Simulation summary

compound  symmetry  system  functional  surface energy of the easiest face's energetically favored termination at the upper limit of the C chemical potential [J m⁻²]  work function of the most stable termination of the lowest-energy surface in the C-rich limit [eV]
Re2BC  P-3m1  rich: C  r²SCAN  3.59  5.19